DFT results

At the transition-state theory on HSE06-D3(BJ)//r²SCAN+rVV10 with a ωB97M-V cluster correction level, the reaction O-SiH(NMe2)2* + NH3 → O-Si(NH2)(NMe2)2* + H2 (co-reactant's ligand exchange; following O-H* + SiH(NMe2)3 → O-SiH(NMe2)2* + HNMe2; the grafted Si is bonded to one O of the surface) on α-cristobalite SiO2(101) with 4.9 single silanols per nm² (1.63 nm² cell) (remark: r2SCAN+rVV10 missed its lab check on barriers; a higher saddle may lie on the way) shows a log10 reaction rate (s⁻¹ per free site, from the gas, 1 Torr, 100 °C) of -14.7, a log10 reaction rate (s⁻¹ per free site, from the gas, 1 Torr, 200 °C) of -11.3, a log10 reaction rate (s⁻¹ per free site, from the gas, 1 Torr, 300 °C) of -9.1, a log10 reaction rate (s⁻¹ per free site, from the gas, 1 Torr, 400 °C) of -7.5, a decadic logarithm of the unimolecular rate constant (s⁻¹) for reaction of the adsorbed complex at 100 °C of -12.5 and a decadic logarithm of the unimolecular rate constant (s⁻¹) for reaction of the adsorbed complex at 200 °C of -7.5.